First-principles data

amorphous Al2O3 on amorphous InGaZn4O7, added N atom (bonded to 2 O at 1.32 to 1.40 Å with an angle of 107°; 6.0 Å into the amorphous InGaZn4O7 from the interface) at N on O's site with added H (charge +5; spin moment 1 μB; 6.7 Å into the amorphous InGaZn4O7 from the interface) in a stack by HSE (remark: one small model of the interface; includes a wider rearrangement of the stack; an unsure alignment; atoms move off their sites) => N IAO charge (ground state) 0.05 e